## Sc$_{2}$MgAu$_{4}$Sn (space group #166)
r2SCAN results
density of states at the Fermi energy: 0.48 per eV per atom

## Cu$_{2}$Zn$_{3}$Al (space group #70)
r2SCAN results
density of states at the Fermi energy: 0.29 per eV per atom